With HSE06 hybrid DFT, we obtain for As replacing Te (site 3 of 5) in trigonal ordered WSe₀.₇₅Te₁.₂₅ (P3m1, No. 156) (sublattice concentration 1/15) (remark: doubtful) a theoretical largest gap near E_F of 0.961 eV, a net spin magnetization integrated over the cell of 0.500 μ_B and a largest local spin magnetic moment μ_spin of 0.106 μ_B.
Calculations on monoclinic CuAsF₅ (C2/c, No. 15) with rVV10 (remark: not the ground state) yield a lowest zone-centre optic mode frequency (negative when imaginary) of 54.70 cm-1.
With PET-OMat-S (machine-learned potential), we obtain for tetragonal KHI₂ (I4/mcm, No. 140) a G_H of 4.64 GPa, a Young's modulus (Voigt–Reuss–Hill average) of 11.87 GPa, a c11 of 17.08 GPa, a c12 of 11.55 GPa, a c13 of 3.67 GPa and a c33 of 12.80 GPa.
Calculations on Sc3Co2In4 (P-6) with BEEF-vdW yield a density of states within about 0.4 eV of the Fermi energy of 0.614 states/eV per atom, a spin polarization near the Fermi level of -12.22 % and a largest local spin magnetic moment μ_spin of 0.613 μ_B.
With r2SCAN meta-GGA, we obtain for Ti4MoC5 (R-3m) a density of states within about 0.4 eV of the Fermi energy of 0.247 states/eV per atom.
Calculations on the tetragonal Sc₄Rh₅In(110) surface (P4/mmm, No. 123) (d_slab = 4.5 Å) with r2SCAN meta-GGA yield a mean nearest-neighbor separation of 2.619 Å, a geometric slab thickness excluding atomic radii of 2.755 Å and a shortest nearest-neighbor distance of 2.577 Å.
Calculations on Be replacing O in O1-nickel dioxide (P-3m1, No. 164) (sublattice concentration 1/18) with HSE06+D3 yield a lattice parameter a of 2.776 Å, a unit cell dimension c of 4.542 Å, a mean distance between the dopant and its 3 nearest neighbours of 1.573 Å and a ΔV/V (per-atom volumes) of 0.981 %.
Calculations on a neutral native P interstitial in rhombohedral Y₈As₃PS₃ (R-3m, No. 166) (30-atom supercell) with r2SCAN meta-GGA yield a maximum host-atom displacement of 0.062 Å.
Calculations on the (010) surface of Ti3Ir (Immm) (8.8 Å film) with r2SCAN+SOC yield a density of states within about 0.2 eV of the Fermi energy of 1.209 states/eV per atom.
With PET-MAD-S 1.6 (machine-learned potential), we obtain for orthorhombic TiRu₃Al₂ (Cmmm, No. 65) a formation energy from the elements of -0.78 eV/atom.
With DFT (PBEsol), we obtain for the tetragonal CaRh₂Ge₂(100) surface (P4/nmm, No. 129) (d_slab = 4.2 Å) a density of states within about 0.2 eV of the Fermi energy of 0.556 states/eV per atom.
Calculations on the tetragonal Ti₆C₂N(100) surface (P4₂/mnm, No. 136) (d_slab = 7.4 Å) with DFT (PBEsol) yield a work function Φ of 2.99 eV.
Calculations on the (100) surface of Hf2WTiO8 (Imm2) (10.0 Å film) with BLYP yield a density of states within about 0.2 eV of the Fermi energy of 0.321 states/eV per atom, a spin polarization near the Fermi level of 69.41 % and a largest local spin magnetic moment μ_spin of 1.465 μ_B.
Calculations on a (110)-oriented slab of RhPt₄ (film thickness ~9 Å, {210}-oriented with respect to the parent cubic axes, Pd in place of the outermost Pt) with DFT (PBEsol) yield a mean nearest-neighbor separation of 2.678 Å, a thickness t measured between outermost atomic centres of 7.571 Å and a nearest-neighbour distance from a substitution site to the rest of the slab of 2.649 Å.
Calculations on orthorhombic Rh₆NiPt (Cmmm, No. 65) with HSE06 hybrid DFT (remark: doubtful) yield a cell volume per atom of 13.6 Å3/atom.
With DFT-LDA, we obtain for a sheet of SnGeSb4Te8 (Pm) (2 layers) (remark: doubtful) a work function Φ of 5.37 eV.